DFT results

Formula & Symmetry & Theory & Energy relative to the R-3c phase [meV/atom] \\
\hline
TeO3 & P6322 & r²SCAN & 77.93 \\